First-principles data

| crystal | symmetry | theory | result | lab value |
|---|---|---|---|---|
| C15 CaNi2 | Fd-3m | r²SCAN | mean linear thermal expansion coefficient at 300 K within the full quasi-harmonic approximation (r2SCAN) 15.9 10⁻⁶/K; absolute ratio of negative- to positive-Grüneisen mode contributions to thermal expansion at 300 K, calculated with r²SCAN 0.00 % | - |
| ScAl3N4 | Cm | r²SCAN | mean linear thermal expansion coefficient at 300 K within the full quasi-harmonic approximation (r2SCAN) 3.3 10⁻⁶/K; absolute ratio of negative- to positive-Grüneisen mode contributions to thermal expansion at 300 K, calculated with r²SCAN 7 % | - |
| Sr$_2$RuH$_6$ | Fm$\bar{3}$m | r²SCAN | mean linear thermal expansion coefficient at 300 K within the full quasi-harmonic approximation (r2SCAN) 18.4 10⁻⁶/K; absolute ratio of negative- to positive-Grüneisen mode contributions to thermal expansion at 300 K, calculated with r²SCAN 0.00 % | - |
| RuSi$_4$P$_4$ | P1 | r²SCAN | mean linear thermal expansion coefficient at 300 K within the full quasi-harmonic approximation (r2SCAN) 4.8 10⁻⁶/K; absolute ratio of negative- to positive-Grüneisen mode contributions to thermal expansion at 300 K, calculated with r²SCAN 1 % | - |
| BaGdZn$_2$Ge$_2$ | P6$_3$/mmc | r²SCAN | mean linear thermal expansion coefficient at 300 K within the full quasi-harmonic approximation (r2SCAN) 13.5 10⁻⁶/K; absolute ratio of negative- to positive-Grüneisen mode contributions to thermal expansion at 300 K, calculated with r²SCAN 0.00 % | - |
| ZnCN$_2$ | I$\bar{4}$2d | r²SCAN | mean linear thermal expansion coefficient at 300 K within the full quasi-harmonic approximation (r2SCAN) 1.0 10⁻⁶/K; absolute ratio of negative- to positive-Grüneisen mode contributions to thermal expansion at 300 K, calculated with r²SCAN 77 %; minimum eigenvalue of the thermal expansion tensor at T = 300 K calculated with r2SCAN -5.6 10⁻⁶/K; maximum coefficient of linear thermal expansion in any direction at 300 K (r2SCAN) 4.3 10⁻⁶/K | - |
| layered hexagonal MgMoN$_2$ | - | r²SCAN | mean linear thermal expansion coefficient at 300 K within the full quasi-harmonic approximation (r2SCAN) 5.6 10⁻⁶/K; absolute ratio of negative- to positive-Grüneisen mode contributions to thermal expansion at 300 K, calculated with r²SCAN 0.00 % | - |
| NaHgPO$_4$ | Cmcm | r²SCAN | mean linear thermal expansion coefficient at 300 K within the full quasi-harmonic approximation (r2SCAN) 18.9 10⁻⁶/K; absolute ratio of negative- to positive-Grüneisen mode contributions to thermal expansion at 300 K, calculated with r²SCAN 0.00 %; minimum eigenvalue of the thermal expansion tensor at T = 300 K calculated with r2SCAN 5.1 10⁻⁶/K; maximum coefficient of linear thermal expansion in any direction at 300 K (r2SCAN) 23.9 10⁻⁶/K | - |
| SrBi2O6 | P-31m | r²SCAN | mean linear thermal expansion coefficient at 300 K within the full quasi-harmonic approximation (r2SCAN) 7.4 10⁻⁶/K; absolute ratio of negative- to positive-Grüneisen mode contributions to thermal expansion at 300 K, calculated with r²SCAN 10 %; minimum eigenvalue of the thermal expansion tensor at T = 300 K calculated with r2SCAN 5.0 10⁻⁶/K; maximum coefficient of linear thermal expansion in any direction at 300 K (r2SCAN) 11.3 10⁻⁶/K | - |
| LaOsSi$_2$ | P2$_1$/m | r²SCAN | mean linear thermal expansion coefficient at 300 K within the full quasi-harmonic approximation (r2SCAN) 7.8 10⁻⁶/K; absolute ratio of negative- to positive-Grüneisen mode contributions to thermal expansion at 300 K, calculated with r²SCAN 0.00 % | - |
| AuBe5-type HfNi$_5$ | - | r²SCAN | mean linear thermal expansion coefficient at 300 K within the full quasi-harmonic approximation (r2SCAN) 10.9 10⁻⁶/K; absolute ratio of negative- to positive-Grüneisen mode contributions to thermal expansion at 300 K, calculated with r²SCAN 0.00 % | - |
| ordered InSb$_{0.5}$P$_{0.5}$ | I$\bar{4}$2d | r²SCAN | mean linear thermal expansion coefficient at 300 K within the full quasi-harmonic approximation (r2SCAN) 5.8 10⁻⁶/K; absolute ratio of negative- to positive-Grüneisen mode contributions to thermal expansion at 300 K, calculated with r²SCAN 18 % | - |
| CuAlTeSe | Cc | r2SCAN+rVV10 | mean linear thermal expansion coefficient at 300 K within the full quasi-harmonic approximation (r2SCAN) 8.7 10⁻⁶/K; absolute ratio of negative- to positive-Grüneisen mode contributions to thermal expansion at 300 K, calculated with r²SCAN 10 % | - |
| calcium ferrite-type CaAl2O4 | Pnma | r²SCAN | mean linear thermal expansion coefficient at 300 K within the full quasi-harmonic approximation (r2SCAN) 8.4 10⁻⁶/K; absolute ratio of negative- to positive-Grüneisen mode contributions to thermal expansion at 300 K, calculated with r²SCAN 0.00 %; minimum eigenvalue of the thermal expansion tensor at T = 300 K calculated with r2SCAN 6.8 10⁻⁶/K; maximum coefficient of linear thermal expansion in any direction at 300 K (r2SCAN) 10.1 10⁻⁶/K | CaAl2O4 (P21/c): linear thermal expansion coefficient 6.5 10⁻⁶/K (273 to 1073 K) |
| chalcopyrite AgGaTe$_2$ | - | r²SCAN | mean linear thermal expansion coefficient at 300 K within the full quasi-harmonic approximation (r2SCAN) 9.6 10⁻⁶/K; absolute ratio of negative- to positive-Grüneisen mode contributions to thermal expansion at 300 K, calculated with r²SCAN 17 % | linear thermal expansion coefficient 4.2 10⁻⁶/K |
| CaBO$_2$(OH) | P2$_1$/c | r²SCAN | mean linear thermal expansion coefficient at 300 K within the full quasi-harmonic approximation (r2SCAN) 9.8 10⁻⁶/K; absolute ratio of negative- to positive-Grüneisen mode contributions to thermal expansion at 300 K, calculated with r²SCAN 8 % | - |